Computed values

- RuCuAl2 (P4/mmm), (110) surface, 6.4 Å film: GGA-PBE (remark: doubtful) density of states at the Fermi energy 0.399 states/eV per atom